RbGeH3 [P21/m]; DFT-HSE06; average distance from Rb to its 9 nearest neighbors: 3.056 Å